DFT results

F6 Li1 Rb1 Ru1(11-20) slab (P312), 5.3-Å-thick slab
functional: r²SCAN+rVV10
remark: doubtful: the run may have ended in a false, metastable or unconverged electronic or spin state
magnetization M: 0.2 μB per atom

Fe3 Si4(010) slab (C2/m), 9.0-Å-thick slab
functional: MS1
magnetization M: 0.8 μB per atom